Simulation summary

* Mg2SnSe6S, sheet: PBE (remark: doubtful) E_vac − E_VBM 6.20 eV
* ZrSSe, 2D slab, +2% equibiaxial in-plane strain: PBEsol (remark: doubtful) E_vac − E_VBM 5.98 eV
* Sb2S3, sheet, +1.6% uniaxial strain along a shortest lattice vector, other dimensions held: HSE06@PBE E_vac − E_VBM 6.26 eV
* Bi₂Al₂As₃Br₃, 2D slab: rVV10 (remark: doubtful) E_vac − E_VBM 5.28 eV
* WS₂, 2D slab, +1.5% uniaxial strain along the shortest lattice vector: PBE0@PBE E_vac − E_VBM 6.32 eV
* SnO, 2D slab: vdW-DF-cx E_vac − E_VBM 5.52 eV
* CaCl₂, 2D slab, -1.2% equibiaxial in-plane strain: LDA E_vac − E_VBM 8.42 eV
* BiScSTe2, sheet, +1% biaxial strain in its plane: PBEsol (remark: doubtful) E_vac − E_VBM 5.89 eV
* Ge2SSe, sheet: r2SCAN (remark: doubtful: it relaxed to a cell whose proportions differ from the given one's by over 8%) E_vac − E_VBM 5.31 eV
* Hf₆S₁₀TeSe, 2D slab, +3% equibiaxial in-plane strain: PBE E_vac − E_VBM 5.94 eV
* BN, sheet, +2.25% biaxial strain in its plane: PBE E_vac − E_VBM 5.91 eV
* GaSe, 2D slab: PW91 E_vac − E_VBM 5.88 eV